Cu$_4$Y(001) surface (I4/mmm), film 8.9 angstroms in thickness by PBEsol => density of states N(E) averaged over approximately E$_F$ ± 0.2 eV 0.561 states/eV per atom
Al$_2$NbNi(110) surface (P4/mmm), film 4.0 angstroms in thickness by r2SCAN (remark: doubtful) => density of states N(E) averaged over approximately E$_F$ ± 0.2 eV 0.443 states/eV per atom
Ge$_2$LaPdZn(100) surface (I$\bar{4}$m2), film 6.3 angstroms in thickness by HSE06 (remark: doubtful: the cell's symmetry or starting geometry may have kept it from a lower structure) => density of states N(E) averaged over approximately E$_F$ ± 0.2 eV 0.389 states/eV per atom
F$_6$NaRb$_2$Ru(110) surface (Fm$\bar{3}$m), film 9.0 angstroms in thickness by PBEsol => density of states N(E) averaged over approximately E$_F$ ± 0.2 eV 0.634 states/eV per atom, spin polarisation in the vicinity of the Fermi level -98.88 %, largest on-site spin moment 0.736 μB
C$_2$CoSc(100) surface (P4/nmm), film 15.0 angstroms in thickness by r2SCAN => density of states N(E) averaged over approximately E$_F$ ± 0.2 eV 0.219 states/eV per atom
Cr$_2$Mn$_3$V$_4$(10$\bar{1}$1) surface (P$\bar{3}$m1), film 12.6 angstroms in thickness by PBEsol => density of states N(E) averaged over approximately E$_F$ ± 0.2 eV 0.860 states/eV per atom
InS$_2$Te (R$\bar{3}$m) by HSEsol => density of states N(E) averaged over approximately E$_F$ ± 0.2 eV 0.297 states/eV per atom, average Fermi velocity 6.154 10⁵ m/s
C$_4$MoW$_3$(11$\bar{2}$0) surface (P$\bar{6}$m2), film 4.3 angstroms in thickness by r2SCAN => density of states N(E) averaged over approximately E$_F$ ± 0.2 eV 0.674 states/eV per atom
BaPSc (P4/nmm) by r2SCAN => density of states N(E) averaged over approximately E$_F$ ± 0.2 eV 0.817 states/eV per atom
V2WFe (Fm-3m), (110) surface, 8.3 Å film by LDA (remark: doubtful) => density of states N(E) averaged over approximately E$_F$ ± 0.2 eV 0.952 states/eV per atom
CuNi(001) surface (I4$_1$/amd), film 12.2 angstroms in thickness by r2SCAN => density of states N(E) averaged over approximately E$_F$ ± 0.2 eV 1.013 states/eV per atom, spin polarisation in the vicinity of the Fermi level -61.14 %, largest on-site spin moment 0.696 μB
AuScSn(10$\bar{1}$0) surface (P6$_3$mc), film 3.9 angstroms in thickness by PBEsol => density of states N(E) averaged over approximately E$_F$ ± 0.2 eV 1.199 states/eV per atom